Computed values

PBE gives In2Al2P2BiSb (Pm) ((1,1) superlattice) a mean distance from Sb to its 4 nearest neighbours of 2.747 Å and a mean distance from Bi to its 4 nearest neighbours of 2.807 Å. LDA gives an atomically thin sheet of Pt3Se4Te2 (double layer, interlayer rotation 180°, Se at the Te top site) (remark: doubtful) a density of states within about 0.2 eV of the Fermi level of 0.274 states/eV per atom. PET-OMat-S (machine-learned potential) gives MgVAs2 (P63/mmc) a volume of 18.0 Å³ per atom. PBE predicts that ZrTiSi2 (Pmc21) (4 + 4 superlattice) (remark: doubtful: the average over energy may be far from the value at the Fermi level itself, and can even change the other way) has a density of states within about 0.4 eV of the Fermi level of 0.376 states/eV per atom. PBEsol gives magnesium phosphide (Mg3P2) (P-3m1) a highest zone-centre vibration of the computed cell of 338.6 cm⁻¹. PBE predicts that Mg3S2Se (P-3m1) has an electron effective mass of 0.32 electron masses. RPBE predicts that Mn2RhCo (Fm-3m) (remark: doubtful: it includes the strain energy of another functional's geometry) has a formation energy of -0.10 eV per atom. PBE predicts that SrMg2Bi2 (P-3m1) has a density of 5.629 g/cm³, a mean distance to the nearest neighbour of 3.064 Å, a lattice constant a of 4.850 Å, a lattice constant c of 8.025 Å and a mean distance from Sr to its 6 nearest neighbours of 3.458 Å.